DFT results

compound & system & functional & remark & result \\
\hline
amorphous In-Ga-Zn oxide (In:Ga:Zn = 1:3:2) & O atom (bonded to 1 In, 1 Ga and 1 Zn; to 1 In, 2 Ga and 1 Zn without the defect; 1.59 Å from the defect) at an O vacancy (charge +2; the missing O was bonded to 1 In, 2 Ga and 1 Zn; nearest metals In at 2.1 Å, Zn at 2.3 Å, Ga at 2.4 Å, Ga at 2.4 Å and In at 2.8 Å) & r²SCAN & not checked against measurements; a learned potential made the glass; without the cell's charged background, about 0.2 eV higher per unit of positive charge; with the core hole its sign may differ & initial-state O 1s core-level shift (CLS) from the mean O binding energy in the defect-free film 0.26 eV; defect-induced initial-state shift in the O 1s binding energy of the same atom 0.58 eV \\
amorphous Ga2O3 & O atom (bonded to 3 Ga; 3.39 Å from the defect) at an O vacancy holding one H (charge -1; as H on metal; the missing O was bonded to 3 Ga; nearest metals Ga at 1.4 Å, Ga at 1.7 Å, Ga at 2.1 Å, Ga at 3.1 Å and Ga at 3.5 Å) & r²SCAN & not checked against measurements; a learned potential made the glass; metals trap two of the electrons; without the cell's charged background, about 0.2 eV higher per unit of positive charge; with the core hole its sign may differ & initial-state O 1s core-level shift (CLS) from the mean O binding energy in the defect-free film -0.81 eV; defect-induced initial-state shift in the O 1s binding energy of the same atom -0.03 eV \\
amorphous In-Ga-Zn-O (In:Ga:Zn = 1:4:1) & O atom (bonded to 1 In and 3 Ga; to 1 In and 2 Ga without the defect; 2.65 Å from the defect) at an O vacancy holding two H (charge 0; as two H on metals; the missing O was bonded to 2 Ga and 1 Zn; nearest metals Ga at 1.8 Å, Ga at 2.4 Å, Zn at 2.6 Å, Ga at 3.0 Å and Ga at 3.6 Å) & r²SCAN & not checked against measurements; a learned potential made the glass; includes a lasting rearrangement of the glass; with the core hole its sign may differ & initial-state O 1s core-level shift (CLS) from the mean O binding energy in the defect-free film -0.02 eV; defect-induced initial-state shift in the O 1s binding energy of the same atom -0.01 eV \\
am-In$_{2}$O$_{3}$ & O atom (bonded to 4 In; 3.36 Å from the defect) (the lower in shift of 2 such) at an O vacancy with one H 2.1 Å away (charge -1; as H on metal; the missing O was bonded to 3 In; the metals nearest to the vacant site are In at 1.6 Å, In at 1.8 Å, In at 2.1 Å, In at 3.6 Å and In at 3.8 Å) & r²SCAN & not checked against measurements; a learned potential made the glass; it may ionize in a larger cell; metals trap two of the electrons, and in HSE06 such forms are almost never as stable as charge +1; without the cell's charged background, about 0.2 eV higher per unit of positive charge; with the core hole its sign may differ & initial-state O 1s core-level shift (CLS) from the mean O binding energy in the defect-free film -0.26 eV; defect-induced initial-state shift in the O 1s binding energy of the same atom -0.07 eV \\
amorphous InZnO_x (In/Zn = 1/5) & O atom (bonded to 4 Zn; 3.33 Å from the defect) at an O vacancy with one H 2.7 Å away (charge -1; as H on metal; the missing O was bonded to 4 Zn; the metals nearest to the vacant site are Zn at 1.6 Å, Zn at 1.7 Å, Zn at 1.7 Å, Zn at 2.8 Å and Zn at 3.1 Å) & r²SCAN & not checked against measurements; a learned potential made the glass; metals trap two of the electrons, and in HSE06 such forms are almost never as stable as charge +1; without the cell's charged background, about 0.2 eV higher per unit of positive charge; with the core hole its sign may differ & initial-state O 1s core-level shift (CLS) from the mean O binding energy in the defect-free film 0.11 eV; defect-induced initial-state shift in the O 1s binding energy of the same atom -0.10 eV \\
amorphous In-Ga-Zn-O (In:Ga:Zn = 3:1:1) & O atom (bonded to 4 In; 3.84 Å from the defect) at an O vacancy with one H 2.2 Å away (charge -1; as H on metal; the missing O was bonded to 2 In and 1 Zn; the metals nearest to the vacant site are In at 1.6 Å, Zn at 1.7 Å, In at 2.4 Å, Ga at 3.3 Å and In at 3.5 Å) & r²SCAN & not checked against measurements; a learned potential made the glass; it may ionize in a larger cell; metals trap two of the electrons, and in HSE06 such forms are almost never as stable as charge +1; without the cell's charged background, about 0.2 eV higher per unit of positive charge; with the core hole its sign may differ & initial-state O 1s core-level shift (CLS) from the mean O binding energy in the defect-free film 0.00 eV; defect-induced initial-state shift in the O 1s binding energy of the same atom -0.05 eV \\
amorphous In-Ga-Zn-O (In:Ga:Zn = 1:3:6) & O atom (neighbours Ga at 1.92 Å (which has 5 O), Zn at 1.97 Å (5 O), Zn at 1.98 Å (4 O), Zn at 2.08 Å (4 O)), non-defective cell, melt-quench realization 5 & r²SCAN & not checked against measurements; a learned potential made the glass & initial-state O 1s core-level shift (CLS) from the mean O binding energy in the defect-free film -0.11 eV \\
amorphous In-Ga-Zn-O (In:Ga:Zn = 2:3:1) & O atom (bonded to 1 In and 2 Ga; 2.44 Å from the defect) at an O vacancy holding two H (charge 0; as two H on metals; the missing O was bonded to 1 In and 2 Ga; nearest metals In at 1.9 Å, Ga at 2.0 Å, Ga at 2.5 Å, Ga at 3.2 Å and Ga at 3.6 Å) & r²SCAN & not checked against measurements; a learned potential made the glass; includes a lasting rearrangement of the glass; with the core hole its sign may differ & initial-state O 1s core-level shift (CLS) from the mean O binding energy in the defect-free film 0.27 eV; defect-induced initial-state shift in the O 1s binding energy of the same atom 0.30 eV \\
amorphous InGaO_x (In/Ga = 1/1) & O atom (bonded to 1 In and 3 Ga; to 1 In and 2 Ga without the defect; 3.41 Å from the defect) at interstitial H (charge -1; as a hydroxyl; nearest metals Ga at 2.3 Å, Ga at 2.5 Å, In at 2.6 Å, Ga at 2.6 Å and In at 2.9 Å) & r²SCAN & not checked against measurements; a learned potential made the glass; metals trap two of the electrons, and in HSE06 such forms are almost never as stable as charge +1; includes a lasting rearrangement of the glass; without the cell's charged background, about 0.2 eV higher per unit of positive charge; with the core hole its sign may differ & initial-state O 1s core-level shift (CLS) from the mean O binding energy in the defect-free film 0.10 eV; defect-induced initial-state shift in the O 1s binding energy of the same atom 0.09 eV \\
amorphous InZnO_x (In/Zn = 5/1) & O atom (bonded to 3 In and 1 Zn; 3.44 Å from the defect) at an O vacancy holding two H (charge 0; as two H on metals; the missing O was bonded to 3 In; nearest metals In at 2.0 Å, In at 2.3 Å, In at 2.5 Å, Zn at 2.9 Å and In at 3.4 Å) & r²SCAN & not checked against measurements; a learned potential made the glass; with the core hole its sign may differ & initial-state O 1s core-level shift (CLS) from the mean O binding energy in the defect-free film 0.43 eV; defect-induced initial-state shift in the O 1s binding energy of the same atom -0.16 eV \\
amorphous In-Ga-Zn-O (In:Ga:Zn = 3:1:2) & O atom (bonded to 2 In and 2 Zn; 2.72 Å from the defect) at an O vacancy holding one H (charge -1; as H on metal; the missing O was bonded to 3 In and 1 Ga; nearest metals In at 2.0 Å, Ga at 2.1 Å, In at 2.2 Å, In at 2.2 Å and Zn at 3.3 Å) & r²SCAN & not checked against measurements; a learned potential made the glass; it may ionize in a larger cell; metals trap two of the electrons, and in HSE06 such forms are almost never as stable as charge +1; without the cell's charged background, about 0.2 eV higher per unit of positive charge; with the core hole its sign may differ & initial-state O 1s core-level shift (CLS) from the mean O binding energy in the defect-free film -0.01 eV; defect-induced initial-state shift in the O 1s binding energy of the same atom -0.34 eV \\
amorphous In-Ga-Zn-O (In:Ga:Zn = 10:1:1) & O atom (bonded to 1 In, 1 Ga and 1 Zn; 3.72 Å from the defect) at interstitial H (charge -1; as a hydroxyl; nearest metals In at 2.4 Å, In at 2.7 Å, In at 2.8 Å, Ga at 2.9 Å and In at 3.4 Å) & r²SCAN & not checked against measurements; a learned potential made the glass; the structure isn't a minimum in HSE06; it may ionize in a larger cell; metals trap two of the electrons, and in HSE06 such forms are almost never as stable as charge +1; includes a lasting rearrangement of the glass; without the cell's charged background, about 0.2 eV higher per unit of positive charge; with the core hole its sign may differ & initial-state O 1s core-level shift (CLS) from the mean O binding energy in the defect-free film 0.01 eV; defect-induced initial-state shift in the O 1s binding energy of the same atom 0.16 eV \\
amorphous GaZnO_x (Ga/Zn = 1/1) & O atom (bonded to 1 Ga and 3 Zn; 3.90 Å from the defect) at interstitial H (charge -1; as H on metal; nearest metals Ga at 1.6 Å, Zn at 2.2 Å, Ga at 2.5 Å, Zn at 2.9 Å and Zn at 3.0 Å) & r²SCAN & not checked against measurements; a learned potential made the glass; usually not the lowest form at this charge; without the cell's charged background, about 0.2 eV higher per unit of positive charge; with the core hole its sign may differ & initial-state O 1s core-level shift (CLS) from the mean O binding energy in the defect-free film 0.33 eV; defect-induced initial-state shift in the O 1s binding energy of the same atom -0.27 eV \\
amorphous In-Zn oxide (In:Zn = 1:1) & O atom (bonded to 3 In; to 4 In without the defect; 3.43 Å from the defect) at interstitial H (charge -1; as a hydroxyl; nearest metals In at 2.5 Å, In at 2.5 Å, In at 2.7 Å, Zn at 2.8 Å and In at 2.9 Å) & r²SCAN & not checked against measurements; a learned potential made the glass; it may ionize in a larger cell; metals trap two of the electrons, and in HSE06 such forms are almost never as stable as charge +1; without the cell's charged background, about 0.2 eV higher per unit of positive charge; with the core hole its sign may differ & initial-state O 1s core-level shift (CLS) from the mean O binding energy in the defect-free film -0.60 eV; defect-induced initial-state shift in the O 1s binding energy of the same atom -0.17 eV \\
amorphous In-Ga-Zn-O (In:Ga:Zn = 1:2:1) & O atom (neighbours Ga at 1.86 Å (which has 5 O), Ga at 1.87 Å (4 O), Zn at 1.92 Å (4 O); 3.73 Å from the defect) at interstitial H (charge -1; as H on metal; nearest metals Zn at 1.6 Å, Ga at 1.9 Å, Ga at 3.0 Å, Ga at 3.1 Å and Ga at 3.2 Å) & r²SCAN & not checked against measurements; a learned potential made the glass; usually not the lowest form at this charge; without the cell's charged background, about 0.2 eV higher per unit of positive charge; with the core hole its sign may differ & initial-state O 1s core-level shift (CLS) from the mean O binding energy in the defect-free film -0.54 eV; defect-induced initial-state shift in the O 1s binding energy of the same atom -0.42 eV \\
amorphous Ga-Zn oxide (Ga:Zn = 2:1) & O atom (bonded to 1 Ga and 2 Zn; 2.83 Å from the defect) at an O vacancy with one H 2.2 Å away (charge -1; as H on metal; the missing O was bonded to 2 Ga and 1 Zn; the metals nearest to the vacant site are Ga at 1.2 Å, Zn at 1.9 Å, Ga at 2.4 Å, Ga at 2.7 Å and Zn at 3.1 Å) & r²SCAN & not checked against measurements; a learned potential made the glass; metals trap two of the electrons; without the cell's charged background, about 0.2 eV higher per unit of positive charge; with the core hole its sign may differ & initial-state O 1s core-level shift (CLS) from the mean O binding energy in the defect-free film -0.43 eV; defect-induced initial-state shift in the O 1s binding energy of the same atom 0.09 eV \\